First-principles data

HSE12 gives BaMg2AsBi (Cm) (Cm order with 61% unlike pairs) (remark: doubtful: it includes the strain energy of another functional's geometry) an energy difference ΔE with respect to the Cm arrangement having 50% dissimilar-atom pairs of -9.460 meV atom⁻¹.